{"formula": "monoclinic cobalt monogermanide", "xc": "SCAN+rVV10", "D(E) averaged from about 0.4 eV below to about 0.4 eV above EF [states/eV per atom]": 0.585}
{"formula": "Ni2BC", "sg": "Amm2, orthorhombic", "case": "superlattice with 1/1 periodicity", "xc": "DFT-PBEsol", "transverse wave speed cT in a polycrystalline solid [km/s]": 2.574, "Debye temperature from elastic constants [K]": 437.0}
{"formula": "NbNi2", "sg": "Immm, orthorhombic", "xc": "TPSS", "cell volume per atom [Å3/atom]": 13}
{"formula": "Ti2Mo2GeSi", "sg": "P4mm", "xc": "DFT-r2SCAN", "crystallographic density Dx [g/cm^3]": 7.120, "nearest-neighbor distance averaged over all atoms [Å]": 2.564, "cell length a [Å]": 3.563, "unit cell dimension c [Å]": 7.134, "average distance from Mo to its 5 nearest neighbors [Å]": 2.605}